Eu2RuH6 [Fm-3m], (111) surface; RPBE; RPBE-calculated hydrogen adsorption energy ΔE_H*: 1.12 eV
Ba2Ti3O8 [C2/m], (3 1 -1) facet; RPBE; RPBE-calculated hydrogen adsorption energy ΔE_H*: 0.55 eV
ZnMn2S4 [Fd-3m], (100) surface; RPBE; RPBE-calculated hydrogen adsorption energy ΔE_H*: -0.09 eV; RPBE-calculated chlorine adsorption energy ΔE_Cl*: 0.14 eV; RPBE adsorption energy difference E_ads(H) − E_ads(Cl): -0.23 eV
CaCu9Si2 [I41/amd], (210) surface; RPBE; RPBE-calculated hydrogen adsorption energy ΔE_H*: -0.44 eV
Ti3SiO [Cmcm], (1 3 0) facet; RPBE; RPBE-calculated hydrogen adsorption energy ΔE_H*: -1.10 eV
Er2Ni5B4 [C2/m], (0 0 1) facet; RPBE; RPBE-calculated hydrogen adsorption energy ΔE_H*: -0.66 eV
MgAg2Cd [Fm-3m], (1 1 0) facet; RPBE (remark: relaxed again to a volume 8% larger than its try's); RPBE-calculated hydrogen adsorption energy ΔE_H*: 0.233 eV; RPBE-calculated adsorption energy E_ads for CO: -0.19 eV; RPBE adsorption energy of H relative to that of CO: 0.43 eV
DyNi2Si2 [I4/mmm], (103) surface; RPBE; RPBE-calculated hydrogen adsorption energy ΔE_H*: -0.27 eV; RPBE-calculated sulfur adsorption energy ΔE_S*: -1.97 eV; RPBE adsorption energy difference E_ads(H) − E_ads(S): 1.70 eV
MnPt7 [Fm-3m], (111) surface; RPBE; RPBE-calculated hydrogen adsorption energy ΔE_H*: -0.42 eV; RPBE-calculated adsorption energy E_ads for CH3: 0.61 eV; RPBE adsorption energy of H relative to that of CH3: -1.04 eV
Sc2BC2 [I4/mmm], (1 1 0) facet; RPBE; RPBE-calculated hydrogen adsorption energy ΔE_H*: -0.42 eV
Ca3Al2Si2 [Immm], (001) surface; RPBE; RPBE-calculated hydrogen adsorption energy ΔE_H*: 0.13 eV
Sc3IrC4 [C2/m], (1 1 0) facet; RPBE; RPBE-calculated hydrogen adsorption energy ΔE_H*: -0.97 eV; RPBE-calculated nitrogen adsorption energy ΔE_N*: -0.72 eV; RPBE adsorption energy difference E_ads(H) − E_ads(N): -0.252 eV
Pt5P2 [C2/c], (1 0 0) facet; RPBE; RPBE-calculated hydrogen adsorption energy ΔE_H*: -0.16 eV; RPBE-calculated adsorption energy E_ads for CH3: 0.36 eV; RPBE adsorption energy of H relative to that of CH3: -0.52 eV
yttrium selenate (Y2(SeO4)3) [Pbcn], (1 0 0) facet; RPBE; RPBE-calculated hydrogen adsorption energy ΔE_H*: -0.02 eV
Mo3Ru [Pm-3n], (2 1 0) facet; RPBE; RPBE-calculated hydrogen adsorption energy ΔE_H*: -0.84 eV; RPBE-calculated adsorption energy E_ads for OH: -1.43 eV; RPBE adsorption energy of H relative to that of OH: 0.59 eV
CaBe2Ge2-type LaNi2As2, (1 0 0) facet, slab: large; RPBE; RPBE-calculated hydrogen adsorption energy ΔE_H*: -0.46 eV
NbGaGe [Fdd2], (1 0 0) facet; RPBE; RPBE-calculated hydrogen adsorption energy ΔE_H*: -0.08 eV
Zr2Ni3 [Cmcm], slab: large; RPBE; RPBE-calculated hydrogen adsorption energy ΔE_H*: -0.63 eV; RPBE-calculated sulfur adsorption energy ΔE_S*: -2.64 eV; RPBE adsorption energy difference E_ads(H) − E_ads(S): 2.01 eV
HfNi4As2 [P42/mnm], (2 1 1) facet; RPBE; RPBE-calculated hydrogen adsorption energy ΔE_H*: -0.44 eV; RPBE-calculated nitrogen adsorption energy ΔE_N*: -0.07 eV; RPBE adsorption energy difference E_ads(H) − E_ads(N): -0.36 eV
Pd13Te2 [P-1], (0 1 0) facet; RPBE; RPBE-calculated hydrogen adsorption energy ΔE_H*: -0.45 eV; RPBE-calculated adsorption energy E_ads for OOH: 3.87 eV; RPBE adsorption energy of H relative to that of OOH: -4.32 eV
Fe3Co [P4/mmm], (1 0 0) facet; RPBE; RPBE-calculated hydrogen adsorption energy ΔE_H*: -0.53 eV; RPBE-calculated sulfur adsorption energy ΔE_S*: -2.18 eV; RPBE adsorption energy difference E_ads(H) − E_ads(S): 1.65 eV
ThGe3 [Pm-3m], (1 1 1) facet, slab: large; RPBE; RPBE-calculated hydrogen adsorption energy ΔE_H*: 0.32 eV; RPBE-calculated adsorption energy E_ads for CH3: 0.94 eV; RPBE adsorption energy of H relative to that of CH3: -0.62 eV
CaCu2Si2 [I4/mmm], (0 0 1) facet, slab: large; RPBE; RPBE-calculated hydrogen adsorption energy ΔE_H*: -0.34 eV
Cu3Sn [P63/mmc], (10-10) facet; RPBE; RPBE-calculated hydrogen adsorption energy ΔE_H*: -0.11 eV; RPBE-calculated oxygen adsorption energy ΔE_O*: 1.14 eV; RPBE adsorption energy difference E_ads(H) − E_ads(O): -1.25 eV